DFT results

[r²SCAN] Nb₅V [Cmmm] (remark: without LO-TO splitting): highest Γ-point phonon frequency = 227 cm⁻¹
[PBEsol] NiGaP [F-43m], keeping the NiAlP lattice (remark: without LO-TO splitting): highest Γ-point phonon frequency = 253 cm⁻¹